| formula | space group | case | functional | remark | result |
|---|---|---|---|---|---|
| θ-aluminum oxide | - | neutral oxygen vacancy (on the site with bonds of Al 1.75, Al 1.75, Al 1.87 Å), charge state 0 | r²SCAN | this method missed its lab check | energy of formation taking half the total energy of an isolated O2 molecule as the reference 6.78 eV |
| Ga5As3Se3 | Pmm2 | fluorine on the selenium site, 1b (0 0.5 0.76), allowed μi giving the lowest defect E_form | r2SCAN+rVV10 with HSE06 band edges | - | defect formation energy with EF halfway between the VBM and CBM 0.91 eV |
| wurtzite aluminum nitride | - | diffusion of the Ga(Al)-V(Al) complex, charge state -3 | HSE06 | this method missed its lab check | migration energy within the (0 0 1) plane 2.22 eV |
| Nb2SiTe4 | P2_1/c | nitrogen on the tellurium site, 4e position (0.38, 0.52, 0.62), grown under conditions most conducive to this defect | r2SCAN+rVV10 with HSE06 band edges | - | energy of formation for net charge +1 with the electron chemical potential at the VBM 3.05 eV; energy of formation for net charge 0 with the electron chemical potential at the VBM 2.99 eV; energy of formation for net charge -1 with the electron chemical potential at the VBM 3.23 eV |